With PW6B95-D3(BJ)//ωB97X-D3(BJ), we obtain for the gas-phase reaction Mo(CO)5 + Si(OH)3(Si(OH)3) → Mo(Si(OH)3)2(CO)5 (second reactant: a molecular model of an oxygen vacancy, which is an Si-Si bond; surface modeled: silica) (remark: not checked against measurements) a heat of reaction ΔH at 298 K of -89.6 kJ mol⁻¹.

Calculations on the gas-phase reaction CH2CCHNCH2 → CH2NCHCCH + H with RPBE//PBE0-D3(BJ) (remark: not checked against measurements) yield a ΔH_rxn at 298 K of 332.7 kJ mol⁻¹.

Calculations on the abstraction reaction Cu(iPr-amd) + O -> Cu(CH3CH(CH3)NC(CH3)NC(CH3)CH3) + OH (gas phase) (iPr-amd: N,N'-diisopropylacetamidinate) with r2SCAN-D4//ωB97X-D3(BJ) (remark: the same calculation in ωB97M-V missed its lab check on transition metals' reaction enthalpies) yield a heat of reaction ΔH at 298 K of -143.3 kJ mol⁻¹.

With PBE0-D3(BJ)//ωB97X-D3(BJ), we obtain for the gas-phase ligand exchange Al(C2H5)2(CH3) + Al(CH3)3 → Al(C2H5)(CH3)2 + Al(C2H5)(CH3)2 (remark: not checked against measurements) a heat of reaction ΔH at 298 K of -0.3 kJ mol⁻¹.

Calculations on CoH(PF3)3 + NH3 → CoH2(NH2)(PF3)3 (gas phase, oxidative addition) with PBE0-D3(BJ)//ωB97X-D3(BJ) (remark: the same calculation in ωB97M-V missed its lab check on transition metals' reaction enthalpies; a species has a lower, rearranged form; the path may end in a higher isomer of the product; a species is a high-lying quintet, not what would really form) yield a heat of reaction ΔH at 298 K of 271.0 kJ mol⁻¹.

Calculations on the gas-phase ligand exchange MoO2(acac)2 + BCl3 → MoO2(acac)Cl + BCl2OC(CH3)(CHC(CH3)(O)) (acac: acetylacetonate) with r2SCAN-D4//ωB97X-D3(BJ) (remark: not checked against measurements) yield a heat of reaction ΔH at 298 K of -77.3 kJ mol⁻¹.

With r2SCAN-D4//ωB97X-D3(BJ), we obtain for the protonolysis channel of the gas-phase InCl3 + CH3C(O)OH reaction leading to In(CH3C(O)O)Cl2 + HCl a heat of reaction ΔH at 298 K of -12.2 kJ mol⁻¹.

Calculations on the gas-phase protolysis MnCp2 + HCOOH → Mn(HCOO)Cp + CpH with ωB97M-V//ωB97X-D3(BJ) (remark: this method missed its lab check on transition metals' reaction enthalpies; a ground state's spin is unsure) yield a heat of reaction ΔH at 298 K of -32.1 kJ mol⁻¹, a Gibbs free energy of reaction at 100 °C and 1 bar of -39.9 kJ mol⁻¹, a Gibbs free energy of reaction at 200 °C and 1 bar of -42.1 kJ mol⁻¹, a Gibbs free energy of reaction at 300 °C and 1 bar of -44.4 kJ mol⁻¹ and a Gibbs free energy of reaction at 400 °C and 1 bar of -46.7 kJ mol⁻¹.

With PW6B95-D3(BJ)//ωB97X-D3(BJ), we obtain for the gas-phase abstraction Pt(CH3)2(cod) + F → Pt(CH2)(CH3)(cod) + HF (cod: 1,5-cyclooctadiene) (remark: the same calculation in ωB97M-V missed its lab check on transition metals' reaction enthalpies) a heat of reaction ΔH at 298 K of -157.7 kJ mol⁻¹.

Calculations on the gas-phase reaction Nb(N(CH3)2)5 + OH → Nb(CH3NCH2)(N(CH3)2)4 + H2O with PBE0-D3(BJ)//ωB97X-D3(BJ) (remark: the same calculation in ωB97M-V missed its lab check on transition metals' reaction enthalpies) yield a heat of reaction ΔH at 298 K of -159.5 kJ mol⁻¹.

With PBE0-D3(BJ)//ωB97X-D3(BJ), we obtain for the gas-phase oxidative addition Ru(dmbd)(CO)2 + CH3OH → RuH(CH3O)(dmbd)(CO)2 (dmbd: 2,3-dimethylbutadiene) (remark: the same calculation in ωB97M-V missed its lab check on transition metals' reaction enthalpies; a species has a lower, rearranged form) a heat of reaction ΔH at 298 K of 13.0 kJ mol⁻¹.

With PBE0-D3(BJ)//ωB97X-D3(BJ), we obtain for the gas-phase ligand exchange Al(CH3)2Cl + SiH2I2 → Al(CH3)ClI + SiH2ICH3 (remark: not checked against measurements) a heat of reaction ΔH at 298 K of -71.7 kJ mol⁻¹.

With ωB97M-V//ωB97X-D3(BJ), we obtain for the gas-phase ligand exchange Ru(MeCp)2 + AlCl3 → Ru(MeCp)Cl + Al(MeCp)Cl2 (remark: not checked against measurements) a heat of reaction ΔH at 298 K of 241.1 kJ mol⁻¹, a Gibbs free energy of reaction at 100 °C and 1 bar of 224.1 kJ mol⁻¹, a Gibbs free energy of reaction at 200 °C and 1 bar of 220.3 kJ mol⁻¹, a Gibbs free energy of reaction at 300 °C and 1 bar of 216.5 kJ mol⁻¹ and a Gibbs free energy of reaction at 400 °C and 1 bar of 212.9 kJ mol⁻¹.

Calculations on the gas-phase protolysis SiCl(CH3)3 + HBr → SiBr(CH3)3 + HCl with ωB97M-V//ωB97X-D3(BJ) yield a heat of reaction ΔH at 298 K of 4.0 kJ mol⁻¹, a Gibbs free energy of reaction at 100 °C and 1 bar of 4.4 kJ mol⁻¹, a Gibbs free energy of reaction at 200 °C and 1 bar of 4.5 kJ mol⁻¹, a Gibbs free energy of reaction at 300 °C and 1 bar of 4.5 kJ mol⁻¹ and a Gibbs free energy of reaction at 400 °C and 1 bar of 4.6 kJ mol⁻¹.

With PBE0-D3(BJ)//ωB97X-D3(BJ), we obtain for PtCl2(CO)2 + GeH4 → PtH(GeH3)Cl2(CO)2 (gas phase, oxidative addition) (remark: the same calculation in ωB97M-V missed its lab check on transition metals' reaction enthalpies) a heat of reaction ΔH at 298 K of 28.6 kJ mol⁻¹.

Calculations on the gas-phase protolysis MoOCl3F + HF → MoOCl2F2 + HCl with PW6B95-D3(BJ)//ωB97X-D3(BJ) (remark: the same calculation in ωB97M-V missed its lab check on transition metals' reaction enthalpies) yield a heat of reaction ΔH at 298 K of -13.2 kJ mol⁻¹.

With PW6B95-D3(BJ)//ωB97X-D3(BJ), we obtain for the gas-phase oxidative addition NiCl2 + CH3CH2I → Ni(C2H5)Cl2I (remark: the same calculation in ωB97M-V missed its lab check on transition metals' reaction enthalpies; spin-contaminated; a ground state's spin is unsure; a species has a lower, rearranged form) a heat of reaction ΔH at 298 K of 73.6 kJ mol⁻¹.

Calculations on the gas-phase ligand-exchange reaction Rh(CH3)Cl2 + Al(CH3)3 → Rh(CH3)2Cl + Al(CH3)2Cl with PW6B95-D3(BJ)//ωB97X-D3(BJ) (remark: not checked against measurements) yield a heat of reaction ΔH at 298 K of -107.6 kJ mol⁻¹.

With PBE0-D3(BJ)//ωB97X-D3(BJ), we obtain for the gas-phase ligand-exchange reaction SiH3N(CH3)2 + BBr3 → SiH2BrN(CH3)2 + BHBr2 (remark: not checked against measurements) a heat of reaction ΔH at 298 K of -47.1 kJ mol⁻¹.

Calculations on the gas-phase oxidative addition Ru(Me-amd)2(CO) + CH4 → RuH(Me-amd)2(CH3)(CO) (Me-amd: N,N'-dimethylacetamidinate) with PBE0-D3(BJ)//ωB97X-D3(BJ) (remark: the same calculation in ωB97M-V missed its lab check on transition metals' reaction enthalpies; a species has a lower, rearranged form; the path may end in a higher isomer of the product) yield a heat of reaction ΔH at 298 K of 78.2 kJ mol⁻¹.

Calculations on the gas-phase ligand-exchange reaction AlF3 + SiCl(CH3)3 → AlClF2 + SiF(CH3)3 with CCSD(T)//ωB97X-D3(BJ) (remark: not checked against measurements) yield a heat of reaction ΔH at 298 K of -15.3 kJ mol⁻¹.

Calculations on the gas-phase ligand-exchange reaction PtF6 + SiH2I2 → PtF5I + SiH2FI with r2SCAN-D4//ωB97X-D3(BJ) (remark: not checked against measurements; strong spin-orbit coupling is left out) yield a heat of reaction ΔH at 298 K of -204.6 kJ mol⁻¹.

With PW6B95-D3(BJ)//ωB97X-D3(BJ), we obtain for the gas-phase protolysis MoH2Cp2 + (CH3)2NNH2 → MoH(CH3N(CH3)NH)Cp2 + H2 (remark: the same calculation in ωB97M-V missed its lab check on transition metals' reaction enthalpies) a heat of reaction ΔH at 298 K of 53.3 kJ mol⁻¹.

Calculations on the gas-phase protolysis Ti(N(CH3)2)3Cp + CH3OH → Ti(N(CH3)2)3(CH3O) + CpH with r2SCAN-D4//ωB97X-D3(BJ) (remark: the same calculation in ωB97M-V missed its lab check on transition metals' reaction enthalpies) yield a heat of reaction ΔH at 298 K of -13.1 kJ mol⁻¹.

With PW6B95-D3(BJ)//ωB97X-D3(BJ), we obtain for the gas-phase ligand exchange Rh(hfac)(CO)2 + SiH3N(CH3)2 → Rh(N(CH3)2)(CO)2 + SiH3OC(CF3)(CHC(CF3)(O)) (hfac: hexafluoroacetylacetonate) (remark: not checked against measurements) a heat of reaction ΔH at 298 K of 142.9 kJ mol⁻¹.

Calculations on the gas-phase ligand-exchange reaction NbF5 + In(CH3)3 → Nb(CH3)F4 + In(CH3)2F with ωB97M-V//ωB97X-D3(BJ) (remark: not checked against measurements) yield a heat of reaction ΔH at 298 K of 38.8 kJ mol⁻¹, a Gibbs free energy of reaction at 100 °C and 1 bar of 36.5 kJ mol⁻¹, a Gibbs free energy of reaction at 200 °C and 1 bar of 35.7 kJ mol⁻¹, a Gibbs free energy of reaction at 300 °C and 1 bar of 34.9 kJ mol⁻¹ and a Gibbs free energy of reaction at 400 °C and 1 bar of 34.0 kJ mol⁻¹.

Calculations on the gas-phase abstraction Ni(EtCp)2 + CH3 → Ni(cyclo[C(CH2CH2)CHCHCHCH])(EtCp) + CH4 with ωB97M-V//ωB97X-D3(BJ) (remark: this method missed its lab check on transition metals' reaction enthalpies) yield a heat of reaction ΔH at 298 K of -8.3 kJ mol⁻¹, a Gibbs free energy of reaction at 100 °C and 1 bar of 2.9 kJ mol⁻¹, a Gibbs free energy of reaction at 200 °C and 1 bar of 5.7 kJ mol⁻¹, a Gibbs free energy of reaction at 300 °C and 1 bar of 8.5 kJ mol⁻¹ and a Gibbs free energy of reaction at 400 °C and 1 bar of 11.3 kJ mol⁻¹.

With PBE0-D3(BJ)//ωB97X-D3(BJ), we obtain for the gas-phase protolysis Rh(CH2CHCH2)3 + CH3C(O)OH → Rh(CH2CHCH2)2(CH3C(O)O) + CH3CHCH2 (remark: the same calculation in ωB97M-V missed its lab check on transition metals' reaction enthalpies) a heat of reaction ΔH at 298 K of -32.0 kJ mol⁻¹.

Calculations on the gas-phase proton-transfer reaction GeH4 + CH3CH(CH3)OH → GeH3OCH(CH3)2 + H2 with PW6B95-D3(BJ)//ωB97X-D3(BJ) yield a heat of reaction ΔH at 298 K of -11.7 kJ mol⁻¹.

Calculations on the gas-phase reaction CpTa(CO)4 + HBr → TaBr(CO)4 + C5H6 with r2SCAN-D4//ωB97X-D3(BJ) (remark: the same calculation in ωB97M-V missed its lab check on transition metals' reaction enthalpies) yield a heat of reaction ΔH at 298 K of 76.3 kJ mol⁻¹.

Calculations on the gas-phase protolysis Pt(CH3)CpF2 + HF → PtCpF3 + CH4 with PBE0-D3(BJ)//ωB97X-D3(BJ) (remark: the same calculation in ωB97M-V missed its lab check on transition metals' reaction enthalpies) yield a heat of reaction ΔH at 298 K of 62.2 kJ mol⁻¹.

Calculations on the gas-phase oxidative addition Ir(CH2CHCH2)(CO)2 + CH3OH → IrH(CH2CHCH2)(CH3O)(CO)2 with ωB97M-V//ωB97X-D3(BJ) (remark: this method missed its lab check on transition metals' reaction enthalpies) yield a heat of reaction ΔH at 298 K of 15.2 kJ mol⁻¹, a Gibbs free energy of reaction at 100 °C and 1 bar of 81.6 kJ mol⁻¹, a Gibbs free energy of reaction at 200 °C and 1 bar of 99.5 kJ mol⁻¹, a Gibbs free energy of reaction at 300 °C and 1 bar of 117.2 kJ mol⁻¹ and a Gibbs free energy of reaction at 400 °C and 1 bar of 134.8 kJ mol⁻¹.